Calculated properties

ferroelectric o-phase (Pca21) Hf0.5Zr0.5O2 (001) layer between two grounded C-terminated TiC (111) contacts, 8 cation planes thick, ordered alloy, rock-salt TiC strained to fit the film, single domain, polarization counted from cubic fluorite by r²SCAN+rVV10 (remark: not checked against measurements; an electrode reconstructed; an interface reacted) => out-of-plane zero-field polarization of the structure at the film center, relative to cubic fluorite 59.3 μC cm⁻², displacement field D in the middle of the film 59.9 μC cm⁻², out-of-plane strain at the film center relative to bulk with the same in-plane lattice parameters -0.4 %
H-passivated GaN(0001), except at the reaction site, reaction SiH2(g) + NH2* → NH(SiH3)* (insertion in a surface bond) at a surface Ga atom, θ_H = 0.75 ML, neighbouring Ga site occupied by H, cell area 1.05 nm² by r²SCAN+rVV10 (remark: not checked against measurements; a structure isn't fully relaxed; the surface rearranged as it relaxed) => adsorption energy prior to reaction, negative for binding -4.04 eV, reaction energy relative to the separated reactants -3.41 eV
wurtzite BeO alloyed with Mg at 50% of the cation sites, zero pressure, one Be24Mg24O48 SQS by r²SCAN+rVV10 => density (ρ) 2.988 g/cm³, effective polar phonon frequency for E ⊥ c 527 cm^-1, effective polar-mode frequency along the c-axis 445 cm^-1
gaseous SnEt3, name: triethyltin by ωB97M-V//ωB97X-D3(BJ) => change in cation energy upon geometry optimization from the neutral structure -0.87 eV, energy change of the anion on relaxation from the neutral geometry -0.54 eV
amorphous HfO2 surface with OH at an areal density of 6.7 nm⁻², surface Hf atom (bonded to 6 O, and to O of the adsorbate; 3.3 Å below the adsorbate-free surface's top heavy atom) beside intact adsorbed Si(OEt)4, surface concentration Γ = 0.84 nm⁻² by r²SCAN on r²SCAN+rVV10 geometries (remark: one small patch, and a learned potential made the glass; a bond of the surface opens) => ground-state QTAIM charge of Hf 2.65 e, final-state Bader charge of Hf, including the core-hole charge 2.79 e
thermal atomic layer deposition of rhodium on Rh(211) using CpRh(C2H4)2 followed by O2 and then H2, doses: 10 Pa for 2 s then 100 Pa for 10 s then 100 Pa for 10 s, with 5 s purges by a mean-field microkinetic model on rev-vdW-DF2 (worse than guessing on published processes) (remark: this model missed its lab check; every site acts as a step edge in the model; the precursor already loosens a ligand as it lands; the model has no sink for the precursor's carbon, so any that stays limits growth; saturation is unsure, as dense layers rebuild the surface; no growth of Rh; that may be false, as this functional puts deposition too far uphill) => net Rh GPC at 100 °C 0.011 atoms/nm²
glassy SiO2, one H2O molecule, TS geometry at one supercell's bottleneck, centred 1.96 Å from the nearest atom of the empty host, with a closest O–Si contact of 2.01 Å by r²SCAN+rVV10 (remark: a learned potential made the glass; what the saddle joins is unconfirmed; the barrier is only a lower bound for its path) => guest harm. vib. freq. (highest, glass fixed) 3830 cm^-1, harmonic vibrational frequency of the guest's 2nd highest mode with the glass atoms frozen 3720 cm^-1, harmonic wavenumber ν̃ of the 3rd highest guest mode in a rigid glass matrix 1580 cm^-1, 4th highest harmonic frequency of the guest (host atoms fixed) 770 cm^-1, 5th highest harmonic frequency of the guest (host atoms fixed) 550 cm^-1, 6th highest harmonic frequency of the guest (host atoms fixed) 360 cm^-1
neutral H atom interacting with a neutral Ir atom in vacuum, unrestricted formalism, lowest electronic state obtained by scalar-relativistic r²SCAN => net number of unpaired spins at a separation of 1 Å 2, net number of unpaired spins at a separation of 1.1 Å 2, net number of unpaired spins at a separation of 1.2 Å 2, net number of unpaired spins at a separation of 1.3 Å 2
loss of Br⁻ from AsBr2 on gas-phase electron attachment to leave neutral AsBr by B2GP-PLYP-D3(BJ)//ωB97X-D3(BJ) (remark: not checked against measurements) => thermodynamic threshold (T = 0 K) -0.67 eV
As dangling bond (backed by two Ga) with added Cl near the interface of Al2O3 on As-terminated GaAs(001), in the GaAs, 0.7 Å away from interface 1 with Al2O3, top (001) face, arsenic termination by HSE06 (remark: one site in one model; shallow levels aren't counted; a lower structure may be missing; the passivant doesn't stay bonded at the defect; the defect moves or rebonds away from this site) => q (E_VBM ≤ EF ≤ E_CBM, GaAs) 0.00 e
clean Mo(110), ordered monolayer of the carboxylic acid C19H38O2 (R-COOH → RCOO* + ½ H2, R = octadecyl), surface density 4.09 molecules per nm², 2 in each cell by BEEF-vdW on rev-vdW-DF2 geometries (remark: not checked against measurements; a carboxylate has bent over, and binds through its carbon too) => ΔE_rxn per molecule (vs uncoated surface + gas, negative if favourable) -2.79 eV
AlN, Hf_Al defect by r²SCAN with HSE06 band edges (remark: a further charge may be stable; this method missed its lab check) => maximum stable charge state, q_max 1 e, lowest stable net charge 0.00 e
bond scission of adsorbed CHCHCHCHCHO that gives CCHCHCHCHO* and H* on nickel (111) by optB88-vdW//rev-vdW-DF2 (remark: not checked against measurements) => reaction energy relative to isolated adsorbed species, without coadsorbate interactions -0.01 eV
Si(100)-(2×1), with one Cl on each dimer atom, etch step (*Ge)2(*GeCl)SiCl + HCl(g) → (*Ge)2SiCl2 + *GeHCl (HCl breaking the Si-Ge dimer bond; Ge in place of three of the site's Si neighbours), 1.18 nm² cell by HSE06-D3(BJ)//r²SCAN+rVV10 (remark: r2SCAN+rVV10 missed its lab check on barriers) => energy barrier from the adsorbed state 1.87 eV, ΔETS (relative to the separated reactants) 1.68 eV, activation barrier in the reverse direction 1.61 eV
gas-phase reaction SiH(NMe2)3 + H2O → SiH(NMe2)2(OH) + HNMe2 by PBE0-D3(BJ) (remark: not checked against measurements) => molar enthalpy of reaction, Δ_rH_m, at 298 K -38.0 kJ mol⁻¹, entropy of reaction, ΔS_rxn (T = 298 K, P = 1 bar) 33 J/(mol K)
neutral Rb atom interacting with a neutral Ta atom in vacuum, most stable electronic state found, E = 0 for the dissociated atoms by scalar-relativistic MP2 (remark: not checked against measurements; lacks spin-orbit coupling, which matters here) => interatomic potential energy U(r) at r = 1.1 Å 143.8 eV, interatomic potential energy U(r) at r = 1.2 Å 94.73 eV, interatomic potential energy U(r) at r = 1.3 Å 63.57 eV, interatomic potential energy U(r) at r = 1.4 Å 42.45 eV, interatomic potential energy U(r) at r = 1.5 Å 28.46 eV, interatomic potential energy U(r) at r = 1.6 Å 19.10 eV
bulk SiGe (F-43m) in which 3.12% of the silicon sites are occupied by gallium (impurity density 7.3×10²⁰ cm⁻³), non-SOC calculation, ordered alloy host at its undoped r2SCAN lattice constants, periodic neutral impurity array by r2SCAN (remark: not checked against measurements) => valence band maximum relative to the Fermi level 0.287 eV, energy difference between the conduction band edge and the Fermi level (Ec − EF) 1.007 eV
bare Ru(0001), surface Ru atom (bonded to 9 Ru, and to Si of the adsorbate; level with the adsorbate-free surface's top heavy atom; one of 2 alike) beside intact adsorbed SiH2, coverage 0.99 per nm² by PBEsol ΔSCF on r²SCAN+rVV10 geometries (remark: its lab check passed, but had no case like this; partly dissociated, with a bond stretched by over 18%; at best metastable, as a reacted form is lower) => ruthenium 3d5/2 electron binding energy below the Fermi level after calibration against a single experimental peak 279.60 eV, XPS chemical shift of Ru 3d5/2 from the substrate component -0.39 eV
SiCl/C54-TiSi2(131) (Si/Ti-terminated, axis convention a < b < c) by r²SCAN+rVV10//rev-vdW-DF2 (remark: the same calculation in rev-vdW-DF2 missed its lab check; some starts fell apart, so it may be short-lived) => energy of formation from SiH4(g), HCl(g) and H2(g) -1.91 eV
oxidative addition reaction Co(CH2CHCH2)(CO)2 + H2O → CoH(CH2CHCH2)(OH)(CO)2 in the gas phase by r²SCAN-D4//ωB97X-D3(BJ) (remark: the same calculation in ωB97M-V missed its lab check on transition metals' reaction enthalpies; a species has a lower, rearranged form) => H(products) − H(reactants) at 298 K 74.5 kJ mol⁻¹
the gas-phase dissociation WO2Me → W(O)Me + O by r²SCAN-D4//ωB97X-D3(BJ) (remark: not checked against measurements) => bond cleavage energy at 0 K 7.67 eV
the gas-phase dissociative ionization e⁻ + IrCp(CO)2 → Ir(CO)2⁺ + Cp + 2 e⁻ by PBE0-D3(BJ)//ωB97X-D3(BJ) (remark: not checked against measurements; a ground state's spin is unsure) => thermodynamic threshold (T = 0 K) 12.58 eV
t-O2Zr, P_O defect by G₀W₀@r²SCAN + r²SCAN relaxation energies (remark: the host's gap may be too narrow; not converged with the cell's size; not checked against measurements) => (1+/1-) CTL above the VBM 3.78 eV
non-crystalline InGaZnO4, Ga atom (with a share of the trapped electrons; neighbours O at 1.82, 1.87 and 1.94 Å; nearest metal In at 2.57 Å; 2.69 Å from the defect) at an O vacancy holding one H (charge -1; as H on metal; the missing O was bonded to 1 In, 1 Ga and 2 Zn; nearest metals Zn at 1.9 Å, Zn at 2.1 Å, In at 2.7 Å, Ga at 2.7 Å and Zn at 3.1 Å) by r2SCAN (remark: not checked against measurements; a learned potential made the glass; metals trap two of the electrons, and in HSE06 such forms are almost never as stable as charge +1; without the cell's charged background, about 0.2 eV higher per unit of positive charge; with the core hole its sign may differ) => initial-state contribution to the Ga 1s binding energy shift from the average over Ga atoms in the defect-free film -0.14 eV, initial-state gallium 1s core-electron binding energy minus that of the same atom without the defect -0.03 eV
β-phase Si3N4(0001) with surface group densities of 6.0 nm⁻² (NH2) and 6.0 nm⁻² (NH), reaction N-SiH3* + NH3 + NH3 → N-SiH2(NH2)* + H2 + NH3 (co-reactant's ligand exchange; following N-H* + SiH3(NiPr2) → N-SiH3* + HNiPr2; the grafted Si is bonded to one NH of the surface), 1.50 nm² simulation cell by rev-vdW-DF2//r²SCAN+rVV10 (remark: not checked against measurements) => pre-reaction co-adsorption energy of both molecules, negative for binding -0.66 eV, energy of reaction between isolated reactants and isolated products -0.47 eV, energy of reaction from isolated reactants to adsorbed products, before any product desorbs -0.86 eV, energy cost of releasing both volatile products from the surface into the gas phase 0.39 eV
gaseous BCl2(dmae), name: dichloro(2-dimethylaminoethoxy)borane by binary-encounter-Bethe (BEB) theory on Hartree-Fock orbitals with an ωB97M-V threshold (remark: not checked against measurements) => maximum of the total ionization cross section σ_ion(E) for electron collisions 20.9 Å², electron ionization (EI) cross-section peak energy 78 eV
amorphous In-Ga-Zn oxide (In:Ga:Zn = 1:1:2), O atom (of those within 4 Å) whose 1s level changes most at an O vacancy (charge +2) by r²SCAN ΔSCF (remark: not checked against measurements; a learned potential made the glass; some sites aren't minima in HSE06; most sites include a lasting rearrangement of the glass) => 1-sigma scatter of the oxygen 1s core-electron binding energy shift (ΔCEBE) across 19 sites 0.55 eV
clean Co(0001), reaction Ru(C6H6)(chd) → C12H13Ru* + H* (by C-H scission; Ru(C6H6)(chd) = (benzene)(1,3-cyclohexadiene)ruthenium), 0.84 nm² supercell, gas pressure 10 Pa by transition-state theory on optB88-vdW//r²SCAN+rVV10 (remark: r2SCAN+rVV10 missed its lab check on sticking probabilities; a higher saddle may lie on the way; crowded by its periodic images; the adsorbed molecule has a nearly broken bond) => Arrhenius activation energy at 250 °C, relative to the adsorbed state 1.05 eV, log10[k(250 °C)/s⁻¹] for the adsorbed precursor state reacting 2.8
amorphous HfO2 sandwiched between TaN(001) electrodes, Ta atom (bonded to 4 N at 2.14 to 2.27 Å; 0.3 Å outside the electrode's outer plane) in a stack by r²SCAN ΔSCF (remark: atoms' shifts narrowly missed their lab check; one small model of the interface) => Ta 4f chemical shift with respect to TaF5 vapour (solid's binding energy from the Fermi level, vapour's from the vacuum level) -12.25 eV, relative Ta 4f binding energy (mean line inside the electrode set to zero) -0.49 eV
ordered Hf0.5Zr0.5O2 [Pc], W_Hf defect, overall spin moment 1 μB when the defect charge is -3, 0 μB when it is -4 by r2SCAN (remark: a lower electronic state was found; one charge would lose its carrier to a band; such values missed their lab check) => ΔE_rel at q = -3, initial geometry q = -4 1.10 eV, HR factor, q = -3, starting at the q = -4 geometry 50, effective phonon energy at charge -3, -3/-4 configuration coordinate 18 meV, ΔE_rel at q = -4, initial geometry q = -3 0.64 eV, HR factor, q = -4, starting at the q = -3 geometry 28, effective phonon energy at charge -4, -3/-4 configuration coordinate 14 meV
pseudomorphic Os on Ag(100) by rev-vdW-DF2 (remark: the same calculation in r2SCAN+rVV10 missed its lab check on wetting) => ΔEf (ML 1) per atom vs. unstrained bulk metal, negative for wetting 3.05 eV, layer 2 addition energy per atom, relative to the equilibrium bulk metal -0.76 eV, layer 3 addition energy per atom, relative to the equilibrium bulk metal 1.02 eV, change in surface free energy from the first ML at 0 K, with the metal chemical potential set to the bulk metal 5.79 J/m², mean adatom binding energy in the first ML, gas-phase atom reference (positive = bound) 5.66 eV, subsurface burial energy of the first monolayer, per atom (negative if burial is favored) -0.80 eV
gaseous MoCl3(NCMe), name: (acetonitrile)trichloromolybdenum by ωB97X-D3(BJ) => smallest molybdenum–chlorine internuclear separation (central atom to ligand) 2.276 Å, largest Mo–Cl separation between centre and ligand 2.286 Å, Mo–N distance 2.184 Å, smallest Cl–Mo–Cl bond angle 104 degrees, largest ∠Cl–Mo–Cl 123 degrees, narrowest Cl–Mo–N angle 86 degrees